Calculated properties

compound, space group, theory, remark, result
L12 TiPt₃, -, MS-PBEl, -, Fermi velocity averaged over the Fermi surface 2.937 10⁵ m/s
AlGaSnI6, R3, r2SCAN, doubtful: it includes the strain energy of another functional's geometry, Ga₂SnI₆–Al₂SnI₆ mixing energy (R3 endmembers as reference) -14.76 meV atom⁻¹